Computed values

According to a collision-limit estimate on r²SCAN-D4//PBE0-D3(BJ), the gas-phase reaction BCl2(acac) → BCl(acac) + Cl (acac: acetylacetonato) (remark: not checked against measurements) has a log10 of the upper limit to the high-pressure-limit rate constant (s⁻¹) at 200 °C of -18.4, a log10 of the upper limit to the high-pressure-limit rate constant (s⁻¹) at 300 °C of -12.2 and a log10 of the upper limit to the high-pressure-limit rate constant (s⁻¹) at 400 °C of -7.8. According to optB88-vdW//PBE0-D3(BJ), the gas-phase reaction Ir(EtCp)(cod) → Ir(EtCp) + cod (cod: 1,5-cyclooctadiene) (remark: not checked against measurements) has a ΔH_298K of reaction of 476.4 kJ mol⁻¹.